Compound; System; Method; Remark; Result
LiZn(100)/Ag2BaGeS4(001) interface; -; r²SCAN+rVV10 with HSE06 band edges; this method failed a lab check: a barrier's change between two metals on one substrate; "electron barrier 0.27 eV; hole barrier 1.35 eV"
Ca2N/single-layer ZrS3; -; r²SCAN+rVV10 with HSE06 band edges; "the sheet didn't stay whole; this method failed a lab check: a barrier's change between two contacts, against spectra"; "electron barrier 0.418 eV; hole barrier 1.606 eV"
CoSi on Si(110), with segregated Te; -; r²SCAN with HSE06 band edges; this method failed its lab check; "electron barrier 0.28 eV; hole barrier 0.84 eV"
Pb(111)/Sr2TiO4(001); -; r²SCAN+rVV10 with HSE06 band edges; -; electron barrier 0.90 eV
Tm0.7La0.3O1.29N0.14 deposited on GaN; -; r²SCAN with hybrid band edges; "a learned potential made the glass; this method failed a lab check: barrier for electrons; 4f levels left out"; electron barrier 1.666 eV
Fm-3m HoTe(100) on I4/mmm Sr3Ti2O7(001); -; r²SCAN+rVV10 with HSE06 band edges; "this method failed a lab check: a barrier's change between two metals on one substrate; 4f levels left out"; "electron barrier -0.02 eV; hole barrier 3.47 eV"
NiSi2(111)/ZrS2(0001) interface; -; r²SCAN+rVV10 with HSE06 band edges; this method failed a lab check: a barrier's change between two metals on one substrate; "electron barrier 0.21 eV; hole barrier 1.46 eV"
Cd(10-10)/single-layer InSe; -; r²SCAN+rVV10 with HSE06 band edges; this method failed a lab check: a barrier's change between two contacts, against spectra; "electron barrier 0.159 eV; hole barrier 2.253 eV"
Ta(110)/NaF(001); -; r²SCAN+rVV10 with HSE06 band edges; -; electron barrier 2.15 eV
NiSi2(110)/Lu2O3(110) interface; -; r²SCAN+rVV10 with HSE06 band edges; this method failed a lab check: a barrier's change between two metals on one substrate; "electron barrier 1.90 eV; hole barrier 3.81 eV"
β-Ga2O3(100) contacted by Ag; -; r²SCAN with HSE06 band edges; this method failed its lab check; "electron barrier 0.32 eV; hole barrier 3.87 eV"
FePd(101)/BeO(0001)A interface; -; r²SCAN+rVV10 with HSE06 band edges; this method failed a lab check: a barrier's change between two metals on one substrate; "electron barrier 4.60 eV; hole barrier 4.99 eV"
VH2(111)/6H SiC(10-10) interface; -; r²SCAN+rVV10 with HSE06 band edges; this method failed a lab check: a barrier's change between two metals on one substrate; "electron barrier 1.24 eV; hole barrier 1.68 eV"
CoSi2(111)/LuPO4(110) interface; -; r²SCAN+rVV10 with HSE06 band edges; this method failed a lab check: a barrier's change between two metals on one substrate; "electron barrier 3.56 eV; hole barrier 4.73 eV"
GaN(000-1) contacted by ZrIr3; -; r²SCAN with HSE06 band edges; this method failed its lab check; "electron barrier 2.26 eV; hole barrier 0.89 eV"
Zr0.6Ge0.4O2 deposited on 4H-SiC; -; r²SCAN with hybrid band edges; "a learned potential made the glass; this method failed a lab check: barrier for electrons"; electron barrier 0.405 eV
Nb(110)/Ta3N5(110); -; r²SCAN+rVV10 with HSE06 band edges; -; electron barrier 0.24 eV
MnAs(10-10)/Cu3TaS4(110) interface; -; r²SCAN+rVV10 with HSE06 band edges; this method failed a lab check: a barrier's change between two metals on one substrate; "electron barrier 1.79 eV; hole barrier 1.06 eV"
Si(111) contacted by RhSi, with C segregation; -; r²SCAN with HSE06 band edges; this method failed its lab check; "electron barrier 0.70 eV; hole barrier 0.42 eV"
NiSi(001)/Sr2Si(100) interface; -; r²SCAN+rVV10 with HSE06 band edges; this method failed a lab check: a barrier's change between two metals on one substrate; "electron barrier -0.03 eV; hole barrier 0.83 eV"
FeGe on diamond(110); -; r²SCAN with HSE06 band edges; this method failed its lab check; "electron barrier 3.97 eV; hole barrier 1.33 eV"
CdZnTe2(110) contacted by TiAl; -; r²SCAN with HSE06 band edges; "this method failed a lab check: a barrier's change between two contacts on one III–V crystal; this method failed a lab check: a barrier's change between two nitrides or other such compounds on Si or Ge"; "electron barrier 0.45 eV; hole barrier 1.02 eV"
RuAl(100)/SrCO3(001) interface; -; r²SCAN+rVV10 with HSE06 band edges; this method failed a lab check: a barrier's change between two metals on one substrate; "electron barrier 2.14 eV; hole barrier 4.27 eV"
P63/mmc PdTe(0001) on Fm-3m Mg2Sn(111); -; r²SCAN+rVV10 with HSE06 band edges; this method failed a lab check: a barrier's change between two metals on one substrate; "electron barrier -0.09 eV; hole barrier 0.13 eV"
NbB on AlN(0001); -; r²SCAN with HSE06 band edges; this method failed its lab check; "electron barrier 2.55 eV; hole barrier 3.06 eV"
InAlP2(110) contacted by ErSb; -; r²SCAN with HSE06 band edges; "this method failed a lab check: a barrier's change between two contacts on one III–V crystal; this method failed a lab check: a barrier's change between two nitrides or other such compounds on Si or Ge; 4f levels left out"; "electron barrier 1.09 eV; hole barrier 1.14 eV"
C in place of Si at the interface of WSi2(110) on Si(001); 1.12×10¹⁴ per cm²; HSE06; "another sort of site lies lower; an idealized interface; the same calculation in r2SCAN failed its lab check"; "electron barrier 0.77 eV; hole barrier 0.38 eV"
Hf3Ge(100)/SnO(001) interface; -; r²SCAN+rVV10 with HSE06 band edges; this method failed a lab check: a barrier's change between two metals on one substrate; "electron barrier -0.18 eV; hole barrier 0.42 eV"
Ti3AlC2(0001)/Tm2O2S(0001) interface; -; r²SCAN+rVV10 with HSE06 band edges; "this method failed a lab check: a barrier's change between two metals on one substrate; 4f levels left out"; "electron barrier 0.43 eV; hole barrier 3.70 eV"
BeTe(001) contacted by LaRh3; -; r²SCAN with HSE06 band edges; this method failed its lab check; "electron barrier 1.45 eV; hole barrier 0.96 eV"
La_Ti at the Ti3SiC2(0001)/4H-SiC(0001) interface; impurity sheet density 3.05×10¹⁴ cm⁻²; HSE06; "the cell has a built-in field; a lone dopant may differ; an idealized interface; the same calculation in r2SCAN failed its lab check on Si and Ge"; "electron barrier 1.70 eV; hole barrier 1.43 eV"
B_Si substitutional impurity at the NiSi(100)∥Si(111) interface; impurity sheet density 1.3×10¹⁴ cm⁻²; HSE06; "a nearly equal site gives another shift; an idealized interface; the same calculation in r2SCAN failed its lab check"; "electron barrier 0.54 eV; hole barrier 0.61 eV"